InPd3Nb12 (Pmmm), Vac_Nb⁰ defect (site 4 of 5), supercell size: 32 atoms, reference: pure elements by r²SCAN -> formation enthalpy 2.40 eV
Al2Sc (P63/mmc) by LDA -> calculated energy gap 0.00 eV [expt.: Al2Sc (C15 (Cu2Mg type), Fd-3m): band gap = 0 eV (a metal, no gap)]
Ca3Sr4(101) surface (I4/mmm), 9.1 Å thick by r²SCAN+SOC -> calculated energy gap 0.00 eV
TaHf2Si2(100) surface (P4/mbm), 16.9 Å thick by r²SCAN+rVV10 -> density of states within about 0.2 eV of the Fermi energy 0.550 states/eV per atom
Ru2Pd6Cr (Immm) by GGA-PBEsol (remark: doubtful) -> average distance between Pd and its 12 nearest neighbours 2.707 Å
BeO (P63/m), neutral H interstitial, 36-atom cell by mBEEF -> calculated widest gap in the density of states around EF 4.320 eV, calculated ε(lowest unoccupied) − ε(highest occupied) 4.320 eV [expt.: undoped BeO (wurtzite, P63mc): band gap = 10.5 eV (approximate value)]
Cu2Y2O5(100) surface (C2/m), 11.5 Å thick by SevenNet-0 (machine-learned potential) -> surface energy 0.60 J/m²
Al3CoRu2 (Fmmm), Ga_Al defect (next to 2 Co and 6 Ru), sublattice concentration 1/12 by r²SCAN -> cell parameter a 5.860 Å, b lattice parameter 5.861 Å, c 17.72 Å, ⟨d⟩ from the doped site to its 8 NNs 2.550 Å, change in cell volume per atom 0.132 %
AlCu2Ni (P4/mmm) by HSE06 -> ΔHf -0.28 eV atom⁻¹
AlMoWTi(110) surface (F-43m), 4.4 Å thick by SOGGA -> electron work function 4.52 eV
SnSi3O8 (Immm) by GGA-PBEsol -> calculated energy gap 3.52 eV
PtCaSiGe2(100) surface (I4mm), 8.7 Å thick by GGA-PBEsol -> electron work function 4.27 eV